Computed values

We ran r²SCAN+rVV10 on the reaction Mo(CO)6 → MoC6O6(NH2)* (in which the surface's Si-N bond parts, with what it took from the surface in brackets) at a full inhibitor layer of benzenethiol (bound by PhSH + NH2* → C6H5S* + NH3; 3.4 per nm²) on amorphous Si<sub>3</sub>N<sub>4</sub> with 4.3 NH<sub>2</sub> and 4.3 NH per 100 Å² of surface (1.16 nm² surface unit cell) (remark: one patch of a glass that a learned potential made; the slab has a lower form) and found that its reacting O-Si distance at the transition state is 2.23 Å, its reacting C-N distance at the transition state is 1.52 Å and its reacting Si-N distance at the transition state is 1.98 Å.

When one Ag atom on free-standing pristine monolayer 1H-TaS2 is calculated with r²SCAN+rVV10 on rev-vdW-DF2 geometries (remark: not checked against measurements; noisy, as this method makes the sheet falsely magnetic), the barrier to pass through the sheet from where it lands is 4.50 eV.

We ran PBEsol on the (113) twin grain boundary in MnP-structure NiSi (remark: not checked against measurements) and found that its grain boundary energy is 0.996 J/m².

We ran r²SCAN+rVV10 on an anatase-phase TiO<sub>2</sub>/GeO<sub>2</sub> superlattice with (001) interfaces ((m, n) = (2, 2) cation layers, stress σ = 0, space group P21/m) (remark: not checked against measurements) and found that its share of O in the valence band edge is 0.97 and its share of Ti in the conduction band edge is 0.98.